First-principles data

formula, space group, case, theory, result
PNF2, "Cmc2_1, orthorhombic", "Ge substituting for N (GeN), 1 out of 8", rVV10, energy of substitution 3.2 eV
HfZrMoN3, "P6_3mc, hexagonal", "Sn substituting for Mo (SnMo), 1 out of 8", r2SCAN meta-GGA, density of states within about 0.4 eV of the Fermi energy 0.446 states/eV per atom